First-principles data

HSE06 gives gallium on the aluminum site near the interface of a-Al$_{2}$O$_{3}$ on a-InGa$_{3}$Zn$_{2}$O$_{8}$ (6-coordinated site (all O) in amorphous Al$_{2}$O$_{3}$, 5.1 Å away from interface 1) (remark: one site in one model; shallow levels aren't counted) a stable charge with the Fermi level at the VBM of amorphous InGa3Zn2O8 of 1 e and a stable charge with the Fermi level at the CBM of amorphous InGa3Zn2O8 of 0.00 e.